Crystal & Space group & Case & Theory & net magnetic moment of the simulation cell (spin only) [μB] & Largest on-site spin moment [μB] \\
\hline
orthorhombic SiO$_2$ (silica) & #70 & neutral Si vacancy, 36-atom cell & PBEsol & 3.999 & 0.798 \\